First-principles data

Ag$_2$Cr (space group Cmcm, orthorhombic) / vdW-DF-cx (remark: not the ground state) / net spin moment: 1.4 Bohr magnetons per atom
C$_6$H$_7$NO$_3$ (space group P2$_1$/m, monoclinic), external pressure of 3 GPa / PET-OMAD-S+D3(BJ) (machine-learned potential) / minimum optical phonon frequency ω$_{min}$ at the Γ point (imaginary modes negative): 68.41 cm⁻¹